Calculations on the gas-phase dissociative electron attachment e⁻ + SnMe3(GeH3) → SnMe3⁻ + GeH3 with B2GP-PLYP-D3(BJ)//ωB97X-D3(BJ) (remark: not checked against measurements) yield a 0 K thermochemical limit for the reaction of 1.31 eV.
Calculations on the gas-phase dissociative electron attachment e⁻ + GaMe(NH3) → Ga(NH3)⁻ (as loosely held pieces) + CH3 with B2GP-PLYP-D3(BJ)//ωB97X-D3(BJ) (remark: not checked against measurements) yield a 0 K thermochemical limit for the reaction of 2.57 eV.
Calculations on the gas-phase dissociative ionization e⁻ + BMe2(CH2tBu) → BMe(CH2tBu)⁺ + CH3 + 2 e⁻ with ωB97M-V//ωB97X-D3(BJ) (remark: not checked against measurements) yield a 0 K thermochemical limit for the reaction of 10.00 eV.
With ωB97M-V//ωB97X-D3(BJ), we obtain for the gas-phase dissociative ionization e⁻ + GeMe2 → GeMe + CH3⁺ + 2 e⁻ (remark: not checked against measurements; a structure keeps a stray imaginary mode) a 0 K thermochemical limit for the reaction of 12.46 eV.
Calculations on the gas-phase reaction e + Mg(OH)2 → OH⁺ + Mg(OH) + 2e with B2GP-PLYP-D3(BJ)//ωB97X-D3(BJ) (remark: not checked against measurements) yield a 0 K thermochemical limit for the reaction of 17.55 eV.
Calculations on the gas-phase dissociative electron attachment e⁻ + SnMe2(OMe)2 → SnMe2(OMe)⁻ + OCH3 with r²SCAN-D4//ωB97X-D3(BJ) (remark: not checked against measurements) yield a 0 K thermochemical limit for the reaction of 1.34 eV.
Calculations on the gas-phase ion-pair formation e⁻ + SiF3(Me-amd) → SiF2(Me-amd)⁺ + F⁻ + e⁻ (Me-amd: N,N'-dimethylacetamidinato) with ωB97M-V//ωB97X-D3(BJ) (remark: not checked against measurements) yield a 0 K thermochemical limit for the reaction of 8.33 eV.
Calculations on the gas-phase dissociative electron attachment e⁻ + Te(OH)(OMe) → Te(OMe) + OH⁻ with CCSD(T)//ωB97X-D3(BJ) (remark: not checked against measurements) yield a 0 K thermochemical limit for the reaction of 1.13 eV.
Calculations on the process e⁻ + Si2H3 → SiH2 + SiH⁻ (dissociative attachment, gas phase) (parent molecule: disilenyl radical) with CCSD(T)//ωB97X-D3(BJ) (remark: not checked against measurements) yield a 0 K thermochemical limit for the reaction of 1.12 eV.
Calculations on fragmentation of a free MgI molecule into atomic magnesium and the I⁻ anion upon electron capture with PBE0-D3(BJ)//ωB97X-D3(BJ) (remark: not checked against measurements) yield a 0 K thermochemical limit for the reaction of -0.91 eV.
Calculations on the formation of the PtF3⁺/F⁻ ion pair in electron collisions with free PtF4 molecules with r²SCAN-D4//ωB97X-D3(BJ) (remark: not checked against measurements; a ground state's spin is unsure) yield a 0 K thermochemical limit for the reaction of 11.46 eV.
Calculations on the gas-phase dissociative ionization e⁻ + SnMe2Br → SnMe2 + Br⁺ + 2 e⁻ with ωB97M-V//ωB97X-D3(BJ) (remark: not checked against measurements) yield a 0 K thermochemical limit for the reaction of 14.10 eV.